## B7BaIr4KN7Pt2Te12Tl (P3)
r²SCAN+rVV10 results
net magnetic moment: 0.00 μB/atom

## Al2TaTi (Pmmn), (011) slab
DFT (r2SCAN) results
work function: 3.62 eV